Simulation summary

Calculations on LiYI4 (space group P2/m) with r²SCAN shifted to the HSE06 gap with spin–orbit coupling yield a n∞ of 2.06, a high-frequency relative permittivity of 4.26, an index of refraction n for 589 nm light of 2.15, a long-wavelength Δn of 0.072, a birefringence at a wavelength of 589 nm of 0.092 and a photon energy hν at the 1 per micron onset of direct absorption of 3.75 eV.

Calculations on CaMgSc4S8 (space group R3m) with r²SCAN shifted to the HSE06 gap yield a n∞ of 2.33, a high-frequency relative permittivity of 5.43, an index of refraction n for 589 nm light of 2.47, a long-wavelength Δn of 0.062, a birefringence at a wavelength of 589 nm of 0.084 and an Abbe value of 12.

With r²SCAN shifted to the HSE06 gap, we obtain for K2AgAuO4 (space group Amm2) a n∞ of 1.96, a high-frequency relative permittivity of 3.85, an index of refraction n for 589 nm light of 2.06, a long-wavelength Δn of 0.596, a birefringence at a wavelength of 589 nm of 0.706 and a photon energy hν at the 1 per micron onset of direct absorption of 3.02 eV.

With r²SCAN+rVV10 shifted to the HSE06 gap, we obtain for BaTeSe3 (space group Pnma) a n∞ of 2.90, a high-frequency relative permittivity of 8.40, an index of refraction n for 589 nm light of 3.53, a long-wavelength Δn of 0.242, a birefringence at a wavelength of 589 nm of 0.502 and a photon energy hν at the 1 per micron onset of direct absorption of 2.30 eV.

Calculations on CdNi2TeO6 (space group R3) with r²SCAN+U shifted to the HSE06 gap yield a n∞ of 2.04, a high-frequency relative permittivity of 4.16, an index of refraction n for 589 nm light of 2.10, a long-wavelength Δn of 0.021, a birefringence at a wavelength of 589 nm of 0.022 and an Abbe value of 24.

With r²SCAN shifted to the HSE06 gap, we obtain for FeSn2Te2F2 (space group P-4m2) a n∞ of 3.22, a high-frequency relative permittivity of 10.4, an index of refraction n for 589 nm light of 3.73, a long-wavelength Δn of 0.425, a birefringence at a wavelength of 589 nm of 0.781 and a photon energy hν at the 1 per micron onset of direct absorption of 1.41 eV.

With r²SCAN shifted to the HSE06 gap, we obtain for K3Ce2NpN6 (space group C2/m) a n∞ of 2.50, a high-frequency relative permittivity of 6.27, an index of refraction n for 589 nm light of 2.72, a long-wavelength Δn of 0.519, a birefringence at a wavelength of 589 nm of 0.676 and a photon energy hν at the 1 per micron onset of direct absorption of 2.78 eV.

Calculations on Cs2Ag2ZrS4 (space group P42/mcm) with r²SCAN+rVV10 shifted to the HSE06 gap yield a n∞ of 2.19, a high-frequency relative permittivity of 4.80, an index of refraction n for 589 nm light of 2.30, a long-wavelength Δn of 0.073, a birefringence at a wavelength of 589 nm of 0.086 and an Abbe value of 15.

Calculations on RbTlClF (space group P3m1) with r²SCAN+rVV10 shifted to the HSE06 gap yield a n∞ of 1.82, a high-frequency relative permittivity of 3.30, an index of refraction n for 589 nm light of 1.86, a long-wavelength Δn of 0.014, a birefringence at a wavelength of 589 nm of 0.011 and an Abbe value of 25.

With r²SCAN+rVV10 shifted to the HSE06 gap, we obtain for Ra2NH (space group P-3m1) a n∞ of 2.63, a high-frequency relative permittivity of 6.91, an index of refraction n for 589 nm light of 3.03, a long-wavelength Δn of 0.005, a birefringence at a wavelength of 589 nm of 0.030 and a photon energy hν at the 1 per micron onset of direct absorption of 2.51 eV.

With r²SCAN shifted to the HSE06 gap, we obtain for CsRe3O6F10 (space group P-1) a n∞ of 1.71, a high-frequency relative permittivity of 2.93, an index of refraction n for 589 nm light of 1.74, a long-wavelength Δn of 0.178, a birefringence at a wavelength of 589 nm of 0.196 and an Abbe value of 32.

Calculations on hexagonal Li3Sb (space group P63/mmc) with r²SCAN shifted to the HSE06 gap yield a n∞ of 2.73, a high-frequency relative permittivity of 7.45, an index of refraction n for 589 nm light of 3.18, a long-wavelength Δn of 0.017, a birefringence at a wavelength of 589 nm of 0.009 and a photon energy hν at the 1 per micron onset of direct absorption of 2.43 eV.